Simulation summary

- α-Al₂O₃, zirconium–hydrogen complex (Zr_Al–Hᵢ), lowest formation energy configuration for each q: r²SCAN (remark: not checked against measurements) lowest principal value of the force dipole tensor at defect charge q = 0 (positive when it dilates the crystal) 14.0 eV, P2 (q = 0), elastic dipole tensor eigenvalue with P1 ≤ P2 ≤ P3 (positive for expansion) 25.4 eV, P1 in the 0 charge state (elastic dipole principal values ordered P1 ≥ P2 ≥ P3, positive for dilatation of the crystal) 25.4 eV
- monoclinic HfO2 (P21/c), Al on Hf's site next to interstitial Cu, in its lowest form at each charge: DD-r2SCAN (remark: the supercell may bias an open shell's anisotropy; not checked against measurements) lowest of the three principal elastic dipole components, charge +1, Fermi level pinned to the VBM (positive = lattice dilation) -8.1 eV, P2 (principal elastic dipole components ordered P1 ≤ P2 ≤ P3, positive = expansive), q = +1, EF = E_VBM 2.7 eV, largest principal value of the elastic dipole tensor in charge state +1 with the Fermi level at the VBM (positive for lattice expansion) 4.1 eV
- rutile GeO₂, substitutional niobium impurity at the germanium site (Nb_Ge), lowest formation energy configuration for each q: r²SCAN (remark: the supercell may bias an open shell's anisotropy; not checked against measurements) lowest principal value of the force dipole tensor at defect charge q = 0 (positive when it dilates the crystal) 7.3 eV, P2 (q = 0), elastic dipole tensor eigenvalue with P1 ≤ P2 ≤ P3 (positive for expansion) 14.5 eV, P1 in the 0 charge state (elastic dipole principal values ordered P1 ≥ P2 ≥ P3, positive for dilatation of the crystal) 20.9 eV
- cubic Y₂O₃, interstitial arsenic (Asᵢ), lowest-energy structure on the migration pathway: r²SCAN (remark: not checked against measurements) lowest of the three principal elastic dipole components, charge +3, Fermi level pinned to the VBM (positive = lattice dilation) 8.4 eV, P2 (principal elastic dipole components ordered P1 ≤ P2 ≤ P3, positive = expansive), q = +3, EF = E_VBM 8.4 eV, largest principal value of the elastic dipole tensor in charge state +3 with the Fermi level at the VBM (positive for lattice expansion) 17.4 eV